Formula, Space group, Case, Method, Result
Ge2SeTe, "R3m, no. 160", -, PBEsol, directionally averaged hole effective mass (harmonic mean) 0.093 m₀
Mg7Sb, P-6m2, "In substituting for Mg (site 2 of 3), 1 in 42", HSE06, electronic DOS in a window of about ±0.4 eV centered on the Fermi energy 0.298 states/eV per atom
CsRbNb2N4, "F-43m, no. 216", -, PBEsol, conduction-band effective mass 0.33 m₀
RaSnF6, "R-3, no. 148", "neutral interstitial lithium, 24 atoms per supercell, pure elements as reference", HSE06, ΔEf -0.54 eV
BaMgGa, "P4/nmm, no. 129", "silver dopant on a magnesium site, site fraction 1/8", PBEsol, electronic DOS in a window of about ±0.4 eV centered on the Fermi energy 0.758 states/eV per atom
HfV3Ga2N2, "P3m1, no. 156", "oxygen dopant on a nitrogen site (next to 3 Hf and 3 V), site fraction 1/8", HSE06, electronic DOS in a window of about ±0.4 eV centered on the Fermi energy 0.399 states/eV per atom
Ba6PN2(010) slab, "C2/m, no. 12", 6.2 Å thick, r²SCAN, workfunction 2.36 eV
SrCuSeF(100) slab, "P4/nmm, no. 129", 8.0 Å thick, r²SCAN, ionization potential (IP) 3.82 eV